compound; symmetry; method; computed direct band gap [eV]; computed E_g (with SOC) [eV]
CuCd2AlTe4; I-42m; DFT-HSE06; 1.84; 1.58